DFT results

HSE06 run on (112̄0) InHf₄C₂Sb surface (space group P6̄m2, #187), 6.7 Å film finished: D(E) averaged from about 0.2 eV below to about 0.2 eV above EF = 0.350 states/eV per atom
HSE06 run on (100) InRh₃ surface (space group I4/mmm, #139), 7.9 Å film finished: D(E) averaged from about 0.2 eV below to about 0.2 eV above EF = 0.680 states/eV per atom
HSE06 run on (010) SnCuPt₄ surface (space group C2/m, #12), 9.4 Å film finished: D(E) averaged from about 0.2 eV below to about 0.2 eV above EF = 0.400 states/eV per atom
r2SCAN+rVV10 run on RhNiCuZn (space group F-43m) finished: D(E) averaged from about 0.2 eV below to about 0.2 eV above EF = 1.173 states/eV per atom, Fermi velocity averaged over the Fermi surface = 2.468 10⁵ m/s
HSE12+SOC run on HfScMg, (100)-cut slab, about 8 Å thick finished: D(E) averaged from about 0.2 eV below to about 0.2 eV above EF = 0.623 states/eV per atom
HSE06 run on Ga₂ZnPd₂Y (space group P3̄m1, #164) finished: D(E) averaged from about 0.2 eV below to about 0.2 eV above EF = 0.359 states/eV per atom
r²SCAN run on In₃Zr₃Sc, (0001)-cut slab, about 12 Å thick (on the ordered crystal's own axes), with Cd for the outermost In finished: D(E) averaged from about 0.2 eV below to about 0.2 eV above EF = 0.946 states/eV per atom
r²SCAN run on VCr8 (space group I4/mmm), (100) surface, 17.0 Å film (remark: doubtful: a missing or small moment may come from starting with too little spin, or none) finished: D(E) averaged from about 0.2 eV below to about 0.2 eV above EF = 0.773 states/eV per atom
r2SCAN+D3(BJ)-ATM run on (010) InLa₂Ge surface (space group Amm2, #38), 9.2 Å film finished: D(E) averaged from about 0.2 eV below to about 0.2 eV above EF = 1.025 states/eV per atom
HSE06 run on (101̄0) Sn₆CuCo surface (space group R3̄, #148), 7.0 Å film finished: D(E) averaged from about 0.2 eV below to about 0.2 eV above EF = 0.342 states/eV per atom
HSE06 run on CaNiGa2 (space group Cmcm), (001) surface, 13.8 Å film finished: D(E) averaged from about 0.2 eV below to about 0.2 eV above EF = 0.432 states/eV per atom
HSE06 run on (101̄0) Au₅Ba surface (space group P6/mmm, #191), 16.0 Å film finished: D(E) averaged from about 0.2 eV below to about 0.2 eV above EF = 0.293 states/eV per atom
r²SCAN run on (001) InTiHf₃ surface (space group Cmcm, #63), 6.5 Å film finished: D(E) averaged from about 0.2 eV below to about 0.2 eV above EF = 1.079 states/eV per atom
PBEsol run on (001) NbScB₃ surface (space group Cmcm, #63), 7.8 Å film finished: D(E) averaged from about 0.2 eV below to about 0.2 eV above EF = 0.477 states/eV per atom
LDA run on (100) Ir₂Si surface (space group Pnma, #62), 13.1 Å film finished: D(E) averaged from about 0.2 eV below to about 0.2 eV above EF = 0.637 states/eV per atom
HISS+SOC run on CuNiYMg (space group F4̄3m, #216) finished: D(E) averaged from about 0.2 eV below to about 0.2 eV above EF = 0.552 states/eV per atom, Fermi velocity averaged over the Fermi surface = 6.633 10⁵ m/s
r2SCAN+SOC run on (010) Ga₄Ca surface (space group C2/m, #12), 12.1 Å film finished: D(E) averaged from about 0.2 eV below to about 0.2 eV above EF = 0.315 states/eV per atom
optB86b-vdW run on (100) PdTi₂Si₂ surface (space group P4/mbm, #127), 9.3 Å film finished: D(E) averaged from about 0.2 eV below to about 0.2 eV above EF = 0.868 states/eV per atom
r2SCAN+D3(BJ) run on ScTeSe₄ (space group C2/m, #12), ultrathin sheet, 2 layers finished: D(E) averaged from about 0.2 eV below to about 0.2 eV above EF = 0.501 states/eV per atom
HSE06 run on MnAuAg (space group I4mm), (110) surface, 11.7 Å film finished: D(E) averaged from about 0.2 eV below to about 0.2 eV above EF = 0.305 states/eV per atom, largest local spin magnetic moment μ_spin = 4.538 Bohr magnetons
BEEF-vdW run on MgAu2Bi (space group P4/mmm), (110) surface, 9.7 Å film finished: D(E) averaged from about 0.2 eV below to about 0.2 eV above EF = 0.339 states/eV per atom
TASK run on (100) Ag₃Pd surface (space group Pmmn, #59), 4.7 Å film finished: D(E) averaged from about 0.2 eV below to about 0.2 eV above EF = 0.318 states/eV per atom
r²SCAN run on (112̄0) Cu₂YMg₂Ge₂ surface (space group R3̄m, #166), 4.2 Å film finished: D(E) averaged from about 0.2 eV below to about 0.2 eV above EF = 0.538 states/eV per atom
HSEsol run on PtCuAl4 (space group C2/m), (100) surface, 13.4 Å film finished: D(E) averaged from about 0.2 eV below to about 0.2 eV above EF = 0.331 states/eV per atom
HSE06 run on MnAgAl2 (space group P4/mmm), (110) surface, 7.9 Å film finished: D(E) averaged from about 0.2 eV below to about 0.2 eV above EF = 0.286 states/eV per atom, largest local spin magnetic moment μ_spin = 4.079 Bohr magnetons
r²SCAN run on (110) InCoSc₂ surface (space group P4/mmm, #123), 4.5 Å film finished: D(E) averaged from about 0.2 eV below to about 0.2 eV above EF = 0.571 states/eV per atom, spin polarization near EF = 45.78 %, largest local spin magnetic moment μ_spin = 1.418 Bohr magnetons
HSE06 run on (100) Ge₂C surface (space group I4̄m2, #119), 7.0 Å film finished: D(E) averaged from about 0.2 eV below to about 0.2 eV above EF = 0.157 states/eV per atom
r2SCAN+rVV10+SOC run on Ta3Al (space group Cmcm), (010) surface, 9.5 Å film finished: D(E) averaged from about 0.2 eV below to about 0.2 eV above EF = 0.819 states/eV per atom
optB88-vdW run on (110) MgSrGe₃ surface (space group Cmcm, #63), 8.5 Å film finished: D(E) averaged from about 0.2 eV below to about 0.2 eV above EF = 0.270 states/eV per atom
HISS run on RhMnTiHf, (110)-cut slab, about 9 Å thick, with Re for the outermost Mn finished: D(E) averaged from about 0.2 eV below to about 0.2 eV above EF = 0.378 states/eV per atom
HSE06 run on (0001) Bi₂Ti₆N surface (space group P3̄m1, #164), 19.2 Å film finished: D(E) averaged from about 0.2 eV below to about 0.2 eV above EF = 0.706 states/eV per atom
r²SCAN run on MgTaRh2 (space group P4/mmm), (110) surface, 10.7 Å film finished: D(E) averaged from about 0.2 eV below to about 0.2 eV above EF = 0.611 states/eV per atom